Computed values

Q: What does DFT-PBE give for HfGe2SiO8 (Pmmm)?
A: The lattice constant a is 2.939 Å, the lattice constant b is 6.367 Å and the lattice constant c is 6.500 Å.

Q: What does DFT-PBE give for substitutional zinc on the gallium site (ZnGa) (site 1 of 4) in Ga<sub>4</sub>Al<sub>4</sub>As<sub>3</sub>Sb<sub>5</sub> (P1) (sublattice concentration 1/8)?
A: The lattice constant a is 4.217 Å, the lattice constant b is 7.407 Å, the lattice constant c is 14.68 Å, the mean distance from the doped site to its 4 nearest neighbours is 2.593 Å and the change in volume per atom is -0.630 %.

Task: estimate the DFT-PBEsol result for P substituting for C in HfC (I4/mmm) (under +1% of biaxial strain in the (001) plane, 25% P).
Answer: lattice constant a 3.289 Å, lattice constant c 4.781 Å, mean distance from the doped site to its 6 nearest neighbours 2.390 Å and change in volume per atom 4.076 %

Q: What does DFT-r2SCAN give for substitutional indium on the aluminum site (InAl) in AlBN<sub>2</sub> (P-4m2) (sublattice concentration 1/8)?
A: The lattice constant a is 2.823 Å, the lattice constant c is 4.172 Å, the mean distance from the doped site to its 4 nearest neighbours is 2.033 Å and the change in volume per atom is 3.042 %.

Q: What does DFT-PBE give for substitutional magnesium on the copper site (MgCu) in CuHf<sub>2</sub>Sb<sub>3</sub> (P-4m2) (sublattice concentration 1/4)?
A: The lattice constant a is 3.947 Å, the lattice constant c is 8.584 Å, the mean distance from the doped site to its 8 nearest neighbours is 2.972 Å and the change in volume per atom is 1.561 %.

Task: estimate the DFT-PBEsol result for substitutional zinc on the gallium site (ZnGa) in Ga<sub>2</sub>S<sub>2</sub>Te (I4<sub>1</sub>md) (sublattice concentration 1/12).
Answer: lattice constant a 7.058 Å, lattice constant c 10.20 Å, mean distance from the doped site to its 4 nearest neighbours 2.411 Å and change in volume per atom -0.306 %

Task: estimate the DFT-r2SCAN result for B<sub>6</sub>P<sub>5</sub>N (Cm).
Answer: lattice constant a 5.378 Å, lattice constant b 9.323 Å and lattice constant c 5.373 Å

Task: estimate the DFT (LDA) result for Si substituting for P (site 1 of 5) in Ga4AlP5 (R3m) (20% Si).
Answer: lattice constant a 3.817 Å, lattice constant c 47.67 Å, mean distance from the doped site to its 4 nearest neighbours 2.409 Å and change in volume per atom 1.551 %